Computed values

monoclinic Ca3Cu2Au4 (C2/m) was studied in DFT-r2SCAN, where its field gradient Vzz (Cu) equals 2.36 ×10²¹ V/m², its field gradient's asymmetry (Cu) equals 0.62, its quadrupole coupling size (Cu) equals 12.6 MHz and its highest NQR line (Cu) equals 6.67 MHz. Within DFT-r2SCAN, Ca3Co4Ga4 (I-43m) is found to have a field gradient Vzz (Ca) of -5.31 ×10²¹ V/m², a field gradient's asymmetry (Ca) of 0.00, a quadrupole coupling size (Ca) of 5.24 MHz, a highest NQR line (Ca) of 1.12 MHz, a field gradient Vzz (Co) of -1.66 ×10²¹ V/m² and a field gradient's asymmetry (Co) of 0.38. Within DFT-r2SCAN, cubic Ra2YNbO6 (Fm-3m) is found to have a field gradient Vzz (Ra) of 0.00 ×10²¹ V/m², a field gradient Vzz (Y) of 0.00 ×10²¹ V/m², a field gradient Vzz (Nb) of 0.00 ×10²¹ V/m², a field gradient Vzz (O) of -0.43 ×10²¹ V/m², a field gradient's asymmetry (O) of 0.00 and a quadrupole coupling size (O) of 0.264 MHz. monoclinic K3TiCl7 (Cm) was studied in r2SCAN+rVV10, where its field gradient Vzz (Ti) equals 2.18 ×10²¹ V/m², its field gradient's asymmetry (Ti) equals 0.01, its quadrupole coupling size (Ti) equals 13.0 MHz and its highest NQR line (Ti) equals 2.80 MHz.